compound & system & theory & remark & nearest Rh neighbour distance from the Cr solute [Å] & Bader charge of solute Cr [e] & Hirshfeld magnetic moment of the Cr solute [μB] & Voronoi volume V_V of solute Cr [Å^3] \\
\hline
chromium at the coincidence-lattice interface of rhodium (111) with the aluminum-terminated (0001) face of α-phase Al2O3 & optimal segregation site, A = 0.75 nm² per solute, coincidence lattice of 3:1 surface meshes, azimuthal rotation 30°, Al2O3 strained by -2.2% and -2.2% & r²SCAN & an idealized interface, with no sites tried inside the Al2O3; the host has moments that may be an artifact & 2.60 & 1.05 & 2.37 & 13.2 \\